Relaxed structures from a DFT study of a C vacancy near the interface of SiO2 on 4H-SiC(1-100)

They can include metastable forms and reference structures, such as a clean host or a free molecule. Learned potentials proposed many of the starting structures, and made any amorphous part.

A periodic cell (C159H8O138Si224, charge +2), relaxed in HSE06:
529
Lattice="12.3112 10.0772 0 -12.3112 10.0772 0 -0.1149 0.7693 25.09" pbc="T T T"
Si -4.684 5.169 0.19
Si 4.525 5.277 0.178
C -4.542 7.074 0.207
C 7.768 7.071 0.212
C -7.698 7.193 0.164
C 1.494 7.183 0.249
C 4.611 7.192 0.165
H -9.269 10.027 0.184
H 3.038 10.028 0.184
Si -4.685 15.241 0.191
Si 4.532 15.357 0.18
Si 1.481 5.293 0.322
Si 1.488 15.371 0.324
C 1.496 17.26 0.252
Si -1.56 5.145 0.362
C -1.566 7.037 0.376
Si -1.554 15.219 0.365
C -1.563 17.11 0.39
Si 6.167 7.777 1.041
Si 3.029 2.785 1.126
C -3.157 4.541 1.142
Si -9.246 7.762 1.135
Si -6.14 7.771 1.06
Si 3.056 7.763 1.132
Si -6.214 12.766 1.146
Si 6.099 12.773 1.149
Si 3.03 12.866 1.126
C -3.156 14.62 1.143
C -6.234 14.655 1.063
C 6.08 14.655 1.063
Si -3.12 2.699 1.24
Si -0.011 2.651 1.168
C -0.007 4.536 1.186
C 3.038 4.679 1.194
Si -3.094 7.757 1.208
Si -0.028 7.76 1.19
Si 9.217 7.763 1.204
C -9.262 9.63 1.209
C -0.072 9.639 1.206
C 3.047 9.63 1.207
C -6.138 9.657 1.173
C -3.115 9.656 1.194
C 6.172 9.653 1.176
C 9.197 9.651 1.201
Si -0.009 12.725 1.168
Si -3.119 12.771 1.237
C -0.005 14.612 1.188
C 3.04 14.756 1.196
Si -0.02 17.839 1.191
C -0.07 19.716 1.209
C 1.534 2.088 2.039
Si -10.804 10.273 2.048
Si -7.713 10.279 2.028
Si 1.501 10.273 2.047
Si 4.592 10.286 2.024
C -7.758 12.18 2.011
C 1.535 12.165 2.039
C 4.554 12.18 2.012
C -1.563 2.081 2.083
Si -4.642 10.264 2.098
Si -1.584 10.262 2.103
Si 7.668 10.271 2.087
Si 10.734 10.269 2.102
C -4.674 12.17 2.078
C -1.563 12.159 2.082
C 7.637 12.159 2.084
Si -6.197 5.219 2.879
Si -3.128 5.214 2.921
Si 6.097 5.207 2.869
C -6.158 7.118 2.861
C 3.056 7.139 2.925
C 6.141 7.109 2.87
Si -3.115 15.279 2.916
C 3.058 17.217 2.927
Si -0.027 5.202 2.953
Si 3.041 5.251 2.95
C -3.099 7.109 2.958
C -0.022 7.102 2.951
Si -0.017 15.277 2.952
Si 3.052 15.33 2.954
C -3.101 17.177 2.984
C -0.023 17.179 2.954
Si 7.655 7.77 3.71
Si -1.564 2.708 3.839
Si 1.517 2.708 3.817
C -4.664 4.595 3.808
C -1.581 4.592 3.823
C 1.514 4.597 3.847
C 4.586 4.6 3.809
Si -4.644 7.735 3.816
Si -1.561 7.732 3.842
Si 1.511 7.749 3.826
Si -7.702 7.752 3.787
Si 4.59 7.764 3.777
C -10.807 9.636 3.829
C -7.712 9.642 3.81
C 1.503 9.636 3.827
C 4.597 9.643 3.809
Si -7.743 12.781 3.797
Si -4.657 12.762 3.835
Si -1.56 12.776 3.837
Si 1.518 12.785 3.817
Si 4.572 12.792 3.799
Si 7.655 12.789 3.836
C -4.666 14.69 3.802
C -1.579 14.669 3.822
C 1.516 14.675 3.848
C 4.59 14.679 3.811
Si -1.546 17.822 3.837
Si 1.522 17.827 3.827
C -4.639 9.626 3.854
C -1.571 9.623 3.86
C 7.67 9.613 3.874
C 10.742 9.623 3.862
Si -0.02 0.191 4.725
C -0.026 2.083 4.713
Si -9.258 10.262 4.702
Si -6.185 10.259 4.711
Si -3.103 10.254 4.737
Si -0.029 10.262 4.725
Si 3.044 10.267 4.699
Si 6.114 10.276 4.705
Si 9.219 10.268 4.732
C -9.265 12.159 4.702
C -6.198 12.161 4.693
C -3.107 12.161 4.72
C -0.025 12.161 4.713
C 3.048 12.159 4.702
C 6.115 12.157 4.694
C 9.203 12.154 4.722
Si -4.65 5.229 5.588
Si -1.573 5.227 5.599
Si 1.504 5.226 5.617
Si 4.576 5.219 5.577
C -7.712 7.125 5.575
C -4.641 7.12 5.593
C -1.561 7.117 5.613
C 1.518 7.121 5.609
C 4.613 7.118 5.561
Si -4.654 15.179 5.584
Si -1.56 15.294 5.592
Si 1.512 15.302 5.619
Si 4.591 15.306 5.585
C -1.573 17.188 5.606
C 1.511 17.198 5.61
Si -3.101 2.712 6.493
Si -0.032 2.71 6.483
C -3.105 4.596 6.483
C -0.042 4.598 6.499
C 3.055 4.599 6.494
Si -9.247 7.744 6.487
Si -6.176 7.745 6.476
Si -3.102 7.743 6.493
Si -0.031 7.744 6.507
Si 3.046 7.749 6.492
Si 6.048 7.783 6.517
C -9.263 9.633 6.48
C -6.178 9.636 6.481
C -3.096 9.635 6.505
C -0.028 9.633 6.498
C 3.051 9.631 6.477
C 6.149 9.629 6.472
C 9.204 9.631 6.501
Si -9.27 12.782 6.47
Si -6.186 12.761 6.46
Si -3.102 12.764 6.492
Si -0.031 12.783 6.483
Si 3.043 12.784 6.47
Si 6.126 12.787 6.46
C -6.193 14.688 6.465
C -3.106 14.696 6.482
C -0.043 14.676 6.499
C 3.055 14.674 6.497
C 6.122 14.67 6.466
Si -0.009 17.828 6.517
C -0.029 19.709 6.499
Si -2.978 17.873 6.571
C -7.722 12.161 7.325
C 4.593 12.153 7.323
C -1.562 2.089 7.394
C 1.498 2.082 7.356
Si -10.797 10.266 7.38
Si -7.72 10.258 7.356
Si -4.638 10.259 7.374
Si -1.559 10.265 7.398
Si 1.504 10.265 7.378
Si 4.577 10.266 7.362
Si 7.672 10.276 7.387
Si 10.772 10.278 7.41
C -4.647 12.161 7.352
C -1.561 12.173 7.394
C 1.498 12.159 7.356
C 7.665 12.157 7.352
C -6.166 7.119 8.242
C 6.167 7.111 8.229
Si -6.188 15.294 8.246
Si 6.123 15.305 8.234
Si -3.101 5.231 8.264
Si -0.05 5.228 8.283
Si 3.052 5.222 8.283
C -3.098 7.123 8.266
C -0.035 7.12 8.287
C 3.067 7.118 8.266
Si -3.101 15.297 8.278
Si -0.046 15.302 8.285
Si 3.055 15.301 8.284
C -3.11 17.193 8.269
C -0.038 17.197 8.289
C 3.062 17.196 8.269
Si 1.488 2.7 9.127
C -4.654 4.597 9.092
C 1.491 4.59 9.146
Si -7.686 7.733 9.143
Si 4.613 7.739 9.145
C -7.714 9.619 9.118
C -4.628 9.636 9.141
C 4.601 9.616 9.115
C 7.683 9.637 9.143
Si -7.718 12.781 9.081
Si -4.647 12.78 9.127
Si 1.488 12.776 9.127
Si 4.594 12.786 9.08
Si 7.665 12.791 9.124
C -4.654 14.674 9.094
C 1.489 14.667 9.146
Si -1.558 2.718 9.189
C -1.583 4.607 9.208
C 4.61 4.597 9.161
Si -4.635 7.749 9.151
Si -1.58 7.75 9.185
Si 1.511 7.745 9.156
Si 7.677 7.763 9.168
C -10.809 9.632 9.154
C -1.552 9.641 9.172
C 1.504 9.631 9.152
C 10.758 9.64 9.175
Si -1.557 12.789 9.189
C -1.584 14.685 9.208
C 4.609 14.672 9.163
Si -1.561 17.834 9.2
Si 1.52 17.823 9.158
C -9.258 12.126 9.905
C 3.054 12.125 9.905
Si -9.248 10.228 10.009
Si 3.059 10.23 10.009
Si -6.181 10.264 9.991
Si -3.092 10.274 10.046
Si 6.129 10.272 9.996
C -6.201 12.149 9.951
C 6.111 12.15 9.952
C -3.114 12.159 10.015
C 9.197 12.16 10.016
C -0.013 2.1 10.104
Si -0.022 10.271 10.086
Si 9.221 10.283 10.053
C -0.013 12.176 10.102
Si -0.016 20.352 10.091
Si -4.663 5.237 10.841
Si -4.664 15.311 10.848
Si 1.481 5.236 10.917
C -7.644 7.115 10.924
C -4.63 7.136 10.93
C 1.52 7.127 10.927
C 4.674 7.114 10.916
C 7.682 7.135 10.929
Si 1.482 15.313 10.918
C 1.518 17.204 10.929
Si 4.649 5.219 10.979
Si -1.594 5.26 11.019
C -1.6 7.153 10.988
Si -1.593 15.332 11.023
Si 4.649 15.299 10.978
C -1.604 17.228 10.988
Si -9.274 12.777 11.605
Si 3.037 12.778 11.605
C 3.036 4.589 11.731
Si -6.244 12.752 11.708
Si 6.068 12.758 11.708
C 3.034 14.666 11.733
C -3.192 4.568 11.778
Si 3.111 7.699 11.766
Si -6.133 7.807 11.827
Si -0.031 7.764 11.807
Si 6.177 7.811 11.83
C -9.235 9.57 11.786
C 3.079 9.57 11.783
C -6.171 9.681 11.752
C -3.088 9.699 11.83
C 6.14 9.682 11.752
C 9.223 9.7 11.832
Si -3.1 12.762 11.791
Si 9.211 12.767 11.792
C -6.104 14.627 11.846
C -3.192 14.642 11.778
C 6.208 14.628 11.845
Si -0.027 17.842 11.81
Si 3.113 17.775 11.77
Si -0.011 2.755 11.924
C -0.045 4.651 11.922
Si -3.138 7.823 11.87
C -0.016 9.627 11.878
Si -0.012 12.829 11.922
C -0.047 14.726 11.922
Si -3.137 17.904 11.875
C -0.017 19.705 11.881
C 1.616 2.053 12.646
Si -7.717 10.281 12.644
Si 4.592 10.284 12.645
C 1.616 12.129 12.645
C -7.796 12.171 12.579
C -4.707 12.2 12.626
C 4.515 12.171 12.58
C 7.604 12.202 12.627
C -1.575 2.09 12.708
Si -10.737 10.223 12.69
Si 1.572 10.222 12.687
Si -4.661 10.334 12.664
Si 7.649 10.338 12.666
C -1.574 12.166 12.707
Si -1.548 10.293 12.791
Si 10.765 10.296 12.794
O -3.618 4.946 13.128
O -3.62 15.023 13.127
O 3.297 6.923 13.21
O 3.282 17.002 13.217
O -0.077 7.101 13.302
O -0.088 17.176 13.301
Si 2.991 5.336 13.439
O 6.388 7.507 13.45
Si 2.986 15.414 13.441
O -5.925 7.508 13.451
O -3.343 7.571 13.496
Si -5.158 14.524 13.515
Si 7.153 14.528 13.513
O -3.344 17.646 13.497
Si 0.08 5.509 13.615
Si 0.075 15.583 13.617
H -1.642 2.481 13.732
H -1.641 12.555 13.731
O 2.123 2.533 13.922
O 2.122 12.608 13.921
O -4.997 12.912 13.862
O 7.313 12.915 13.861
H -7.677 9.829 14.048
H 4.635 9.827 14.047
Si -8.548 12.858 14.117
Si 3.761 12.859 14.118
O 1.567 5.257 14.175
O -10.574 9.712 14.213
O -4.702 9.729 14.174
O 1.742 9.712 14.211
O 7.608 9.729 14.175
O 1.56 15.329 14.177
O 4.003 4.404 14.305
Si -4.655 8.103 14.33
Si 7.656 8.103 14.332
O 3.998 14.482 14.308
O -1.486 9.834 14.359
O 10.822 9.831 14.36
O -5.685 5.123 14.842
O -0.918 5.087 14.805
O -5.681 15.2 14.843
O -0.924 15.164 14.806
O -8.114 12.164 15.479
O 4.195 12.164 15.479
O 2.797 7.741 15.74
Si 1.769 9.002 15.663
O 2.796 17.819 15.744
Si 1.768 19.079 15.665
O -4.656 7.832 15.919
O 7.656 7.832 15.921
O 0.241 8.534 15.949
Si -1.122 9.418 15.891
Si -1.122 19.495 15.893
O 0.24 18.61 15.95
Si -0.965 4.683 16.374
Si -0.967 14.758 16.375
Si -6.201 15.24 16.373
Si 6.11 15.241 16.372
O -1.284 3.099 16.455
O -7.233 6.41 16.457
O 5.079 6.411 16.453
O -1.285 13.175 16.454
O -2.354 8.682 16.596
O -2.354 18.759 16.599
O -10.017 10.1 16.743
O 2.295 10.099 16.742
Si -8.32 7.527 16.834
Si 3.992 7.527 16.83
O -0.795 10.7 16.794
O 11.517 10.702 16.791
Si -8.105 12.915 16.916
Si 4.207 12.915 16.916
O -6.818 13.863 16.947
O 5.493 13.863 16.947
O 2.963 3.851 17.1
O 0.463 4.928 17.133
O -2.172 5.451 17.101
O -7.681 9.024 17.088
O 4.632 9.023 17.084
O 2.963 13.928 17.103
O 0.462 15.003 17.132
O -2.173 15.527 17.103
O -4.871 5.267 17.229
Si -3.803 8.358 17.235
Si 8.509 8.358 17.238
O -4.873 15.345 17.231
Si -0.609 2.038 17.471
Si -0.61 12.114 17.471
O 0.939 2.425 17.714
Si -8.71 10.149 17.714
Si 3.603 10.149 17.711
O 0.939 12.501 17.713
Si 1.54 3.924 17.838
Si 1.539 14 17.839
O -8.116 11.644 17.92
O 4.197 11.643 17.919
Si -3.511 5.534 18.003
O -4.529 9.64 17.963
O 7.782 9.64 17.966
Si -3.512 15.61 18.006
O 3.264 7.11 18.219
O 3.261 17.188 18.223
O -3.639 7.142 18.327
O -3.64 17.218 18.329
O -1.272 2.139 18.931
O -1.272 12.222 18.931
O -3.444 4.372 19.149
O -9.113 9.602 19.185
O 3.203 9.601 19.183
O -3.447 14.449 19.152
O 1.81 4.332 19.375
O 1.806 14.41 19.376
Si -4.301 10.209 19.5
Si 8.009 10.211 19.502
Si -8.977 8.026 19.558
Si 3.336 8.025 19.555
O -2.733 9.795 19.64
O 9.576 9.792 19.647
O -4.431 11.869 19.784
O 7.88 11.869 19.785
O -7.505 7.778 20.166
O 4.806 7.774 20.166
Si -3.764 13.331 20.313
Si 8.547 13.335 20.312
O -0.619 8.177 20.366
O -0.62 18.253 20.37
Si -1.037 2.174 20.531
O 2.079 7.635 20.464
O -5.309 9.322 20.468
O 7 9.323 20.47
Si -1.037 12.252 20.532
O 2.079 17.714 20.47
Si -1.645 9.389 20.756
Si -1.644 19.466 20.76
Si 1.203 4.346 20.869
Si 1.203 14.424 20.872
O 0.19 3.098 21.017
O 0.188 13.176 21.021
O -2.414 2.807 21.089
O 0.402 5.751 21.057
Si 0.614 7.358 21.069
Si -6.207 8.078 21.07
Si 6.104 8.077 21.069
O -0.789 10.736 21.057
O 11.52 10.737 21.061
O -2.415 12.883 21.09
O 0.402 15.829 21.061
Si 0.614 17.436 21.073
O -5.382 6.689 21.256
O 6.931 6.69 21.259
O -4.534 14.265 21.441
O 7.777 14.266 21.438
O 2.429 4.15 21.95
O -2.63 8.982 21.964
O 9.684 8.981 21.973
O 2.429 14.227 21.952
Si -4.518 5.652 22.166
Si -4.518 15.727 22.166
O -3.08 6.43 22.37
O -3.081 16.505 22.378
O -6.817 8.361 22.536
O 5.494 8.36 22.538
O 0.632 7.896 22.583
O 0.625 17.975 22.588
Si -2.937 7.894 23.079
O -9.373 8.975 23.139
O 2.937 8.977 23.142
Si -2.939 17.97 23.084
Si 2.738 4.508 23.493
Si 2.741 14.587 23.494
Si -7.834 8.936 23.621
Si 4.475 8.938 23.617
O -5.002 5.471 23.721
Si 1.404 8.794 23.652
O -11.543 10.303 23.706
O 0.766 10.303 23.704
O -5.003 15.549 23.724
Si 1.409 18.87 23.653
O 4.088 5.419 23.766
O -7.347 10.5 23.762
O 4.966 10.499 23.765
O 4.089 15.497 23.767
O 1.458 5.419 23.921
O -4.304 8.246 23.931
O 8.005 8.246 23.939
O 10.495 10.944 23.92
O -4.663 10.982 23.879
O -1.817 10.95 23.914
O 7.649 10.975 23.885
O 1.458 15.496 23.923
H -1.623 5.494 24.044
H -1.626 15.574 24.045
O -1.664 8.114 24.065
O -1.674 18.196 24.082
Si -0.325 1.038 24.578
O 2.86 3.267 24.575
Si -0.328 11.115 24.576
Si -6.137 11.197 24.566
Si 6.175 11.2 24.566
Si -3.241 11.286 24.615
Si 9.073 11.286 24.616
O 2.86 13.344 24.576
O -0.092 2.654 24.785
O -0.092 12.731 24.784
O -6.347 12.806 24.763
O 5.965 12.803 24.767
O -3.231 12.907 24.831
O 9.08 12.902 24.835
